Crystal	System	Method	Remark	O 1s core-level binding energy shift relative to the O average in the defect-free film [eV]
amorphous In-Ga oxide (In:Ga = 3:1)	O atom (neighbours Ga at 1.84 Å (which has 4 O), In at 2.10 Å (6 O), In at 2.17 Å (6 O); 2.51 Å from the defect) at an O vacancy (charge 0; the missing O was bonded to 1 In and 2 Ga; nearest metals Ga at 1.5 Å, In at 1.9 Å, Ga at 2.4 Å, Ga at 2.7 Å and Ga at 3.5 Å)	HSE06 ΔSCF on r²SCAN geometries	not checked against measurements; a learned potential made the glass	-0.57